First-principles data

r²SCAN+rVV10 predicts that a surface Cu atom (bonded to O, and to C of the adsorbate; 0.7 Å below the adsorbate-free surface's top heavy atom) beside reacted SiMe3Cl (split into C3H9Si (on Cu and O) and Cl (on Cu)) on clean Cu<sub>2</sub>O(111) (adsorption density 0.81 nm⁻²) (remark: another termination may be more stable; the surface is metastable, as it has a lower form; includes a rearrangement of the slab; other products may be lower) has an interatomic distance between bonded Cu and O atoms of 1.91 Å and a substrate–adsorbate bond distance d(Cu–C) of 2.31 Å.